Computed values

MS-B86bl predicts that ordered Sn₀.₃₇₅Si₀.₁₂₅Ge₀.₅ (Pm, no. 6) (remark: doubtful: it includes the strain energy of another functional's geometry) has a formation energy referenced to the Pmna phases of SnGe and SiGe of 36.55 meV/atom.